Formula	Symmetry	System	Functional	Remark	Result
hexagonal HfCo6Si4	P-6m2	-	DFT-PBEsol	-	electronic DOS in a window of about ±0.4 eV centered on the Fermi energy 0.633 states/eV per atom
orthorhombic Al12RhRu	Amm2	V_{Al} (q = 0) (next to 9 Al, 1 Rh and 1 Ru), 28-atom cell	DFT-PBEsol	-	electronic DOS in a window of about ±0.4 eV centered on the Fermi energy 0.300 states/eV per atom
tetragonal InIr4Ti3	P4/mmm	Hg_{In}, 1 in 4	DFT-PBEsol	-	electronic DOS in a window of about ±0.4 eV centered on the Fermi energy 0.628 states/eV per atom
rhombohedral Cu4Co3	R3	-	DFT-r2SCAN	-	electronic DOS in a window of about ±0.4 eV centered on the Fermi energy 0.635 states/eV per atom; spin polarisation near the Fermi level -56.79 %; largest local spin magnetic moment μ_spin 1.867 μ_B
MoRuIr6Co4	P-1	-	DFT-r2SCAN	-	electronic DOS in a window of about ±0.4 eV centered on the Fermi energy 1.005 states/eV per atom; spin polarisation near the Fermi level -23.18 %; largest local spin magnetic moment μ_spin 1.899 μ_B
LaCu10In	Pmmm	-	HISS	-	electronic DOS in a window of about ±0.4 eV centered on the Fermi energy 0.296 states/eV per atom
monoclinic Au2MgSrGe2	C2/m	-	r²SCAN+rVV10+SOC	doubtful	electronic DOS in a window of about ±0.4 eV centered on the Fermi energy 0.363 states/eV per atom
hexagonal Sc7P3	P6_3mc	V_{P} (q = 0), 40-atom cell	OFR2	-	electronic DOS in a window of about ±0.4 eV centered on the Fermi energy 1.000 states/eV per atom